{"formula": "zinc oxide (ZnO)", "case": "Ag-S pair (AgZn–SO), charge 0, spin 1/2, about C3v symmetry, nucleus: Zn with 4 O at 1.97 to 2.02 Å, 4.69 Å from the atom with the most spin", "xc": "PBEsol on HSE06 geometries", "remark": "the isotropic part lacks core polarization", "isotropic ⁶⁷Zn hyperfine coupling a [MHz]": 5.23, "axial ⁶⁷Zn hyperfine coupling b (A∥ = a + 2b) [MHz]": 0.69}